formula; system; method; remark; result
reaction AlCl* + H* → Al* + HCl* on Al/Cu-terminated η2-CuAl(001) (axes b < c < a); -; RPBE//rev-vdW-DF2; this method puts whole depositions too far uphill; surface reaction energy ΔE, each adsorbate in its own cell 1.46 eV
reaction AlCpCl* → Al(Cp)* + Cl* on Al-terminated Ni2Al3(10-11); -; rev-vdW-DF2; this method puts whole depositions too far uphill; surface reaction energy ΔE, each adsorbate in its own cell -0.18 eV
dissociation of Si(CH3)2(OC(CH3)(CHC(CH3)(O)))* into acac* and Si(CH3)2* on the Pt(111) surface; acac: acetylacetonate; rev-vdW-DF2; not checked against measurements; surface reaction energy ΔE, each adsorbate in its own cell 0.55 eV
H-free amorphous silicon oxycarbide with 9 at.% C (Si42C10O64 model); reaction Si-O + CH3OH → Si-OCH3 + H-O of one molecule with one Si-O bond, one representative site, d(Si–O) = 1.67 Å, ∠Si–O–Si = 131°, attacked Si bound to 3 O + 1 C, leaving O to 2 Si; PBE0-D3(BJ) on r2SCAN+rVV10 geometries; "the same calculation in r2SCAN+rVV10 missed its lab check on reaction energies; the glass is a bond-switching model"; energy of reaction from the separated gas molecule and glass, negative when energetically favored 0.27 eV
H-covered InP(001)-2×2; "reaction In(CH3)3(g) + H* → In(CH3)2* + CH4(g) (exchange with a surface group; the molecule's C atom bonds to the surface group's H atom, and the rest of the molecule stays on the surface) at a surface P atom, one H on each dimer, 1.39 nm² cell"; rev-vdW-DF2//r2SCAN+rVV10; not checked against measurements; "overall reaction energy at the best site found, separated reactants to separated products -1.63 eV; product-complex energy relative to the separated reactants (products adsorbed, not yet desorbed) -1.76 eV; E_des of the gaseous product 0.19 eV"
Ru(10-10) + 1.1 F nm⁻² (terrace); etch step *RuO2 + *F → RuO2F(g) (the Ru is an adatom, and takes F from the terrace), lateral cell area of 0.92 nm²; r2SCAN+rVV10; "not checked against measurements; r2SCAN+rVV10's magnetism here may be an artefact"; reaction energy with the products still adsorbed 0.56 eV
dissociation of adsorbed SiCl4 into adsorbed SiCl3 and Cl on the Ni-covered, Si-terminated NiSi2(111) surface (15.6 Ni nm⁻²); simulation cell of 1.15 nm² in the surface plane; r2SCAN+rVV10//rev-vdW-DF2; not checked against measurements; surface reaction energy ΔE, each adsorbate in its own cell -1.01 eV
reaction C2H4* → 2 CH2* on Al-terminated D023-ZrAl3(110); -; r2SCAN+rVV10//rev-vdW-DF2; not checked against measurements; surface reaction energy ΔE, each adsorbate in its own cell -0.69 eV
β-Si3N4(0001) with a mixed termination of 6.0 OH nm⁻² and 6.0 NH nm⁻²; etch step (*N)2(*NH)Si(OH) + HF(g) + NH3(g) → (*N)2SiF(OH)···*NH2 + NH3(g) (HF adding across the Si-N back bond (to *NH), with NH3 as the proton's relay), periodic slab with a lateral area of 1.50 nm²; r2SCAN+rVV10; "not checked against measurements; the surface is metastable, as it has a lower form"; "E_rxn (non-interacting products minus non-interacting reactants) 0.32 eV; adsorbed product complex energy with respect to the isolated reactants -0.38 eV; desorption energy of the gas-phase product 0.69 eV"
CH2C(CH)CH2(a) → CH2C(C)CH2(a) + H(a) on the Al-terminated (100) face of NiAl; -; optB88-vdW//rev-vdW-DF2; not checked against measurements; surface reaction energy ΔE, each adsorbate in its own cell 0.37 eV
the reaction PH* → H* + P* on Rh(100); -; RPBE//rev-vdW-DF2; not checked against measurements; surface reaction energy ΔE, each adsorbate in its own cell -0.34 eV
the reaction HCOOH* + Br* → HCOO* + HBr* on Mo(321) precovered with 6.3 Br per nm²; 1.11 nm² cell; RPBE//rev-vdW-DF2; not checked against measurements; surface reaction energy ΔE, each adsorbate in its own cell 0.35 eV